{"compound": "Nb2GaC MAX phase", "space_group": "P63/mmc", "system": "-0.5% uniaxial strain along [0001]", "method": "DFT-PBEsol", "average DOS within approximately ±0.2 eV of the Fermi level [states/eV per atom]": 0.428, "strain energy Es [meV/atom]": 0.209, "σ (uniaxial, tension positive) [GPa]": -1.035}
{"compound": "La2Ir4GaGe3", "space_group": "P-4m2", "system": "on the lattice of La2Ir4GaSi3", "method": "DFT-PBEsol", "average DOS within approximately ±0.2 eV of the Fermi level [states/eV per atom]": 0.593}